DFT results

the [NiCl(H2O)5]2+ cation in aqueous media (doublet state, octahedral geometry) was studied in B3LYP-D4/C-PCM with no outer waters (remark: spin-contaminated), where its O–H bond length of the H with the most positive partial charge equals 0.976 Å, its vibrational zero-point energy equals 340.0 kJ mol⁻¹ and its CN(Ni) equals 6. Within LAK on r2SCAN+rVV10 geometries, Sn-substituted 2H-MoS2 (P63/mmc, 4.17% of Mo replaced, N_Sn = 7.7×10²⁰ cm⁻³) (bulk layered material, dopants in the neutral charge state, periodically repeated, pristine-host r2SCAN+rVV10 cell, C2v (mm2) point symmetry at the dopant site, without SOC) (remark: not checked against measurements; another form is close in energy, and other methods may prefer it) is found to have a net magnetic moment per dopant of 1.99 Bohr magnetons, an atom-resolved magnetic moment M(Sn) of 0.03 Bohr magnetons and a magnetic moment on the neighbours of Sn of 0.04 Bohr magnetons.